At the MS-PBEl level, NbPt5Pd2 (space group I4/mmm, tetragonal) shows an average DOS within approximately ±0.2 eV of the Fermi level of 0.953 states/eV per atom. At the HSE level, Ru3Si (space group Fm-3m, cubic) shows an average DOS within approximately ±0.2 eV of the Fermi level of 0.418 states/eV per atom, a spin polarization around the Fermi energy of 78.10 % and a maximum local spin moment of 2.176 μ_B. According to GGA-PBEsol, Au3Cu3Ga2 (space group Pmmm, orthorhombic) has an average DOS within approximately ±0.2 eV of the Fermi level of 0.289 states/eV per atom, a GH of 23.95 GPa, a VRH-averaged elastic modulus E of 68.26 GPa, a Hill-averaged Poisson ratio of 0.425, a longitudinal wave speed cL in a polycrystal of 3.722 km/s and a transverse acoustic velocity vT in polycrystalline form of 1.345 km/s. At the LDA level, Pb2NbSnO6 (space group P4/mmm, tetragonal) (remark: doubtful) shows an average DOS within approximately ±0.2 eV of the Fermi level of 0.398 states/eV per atom.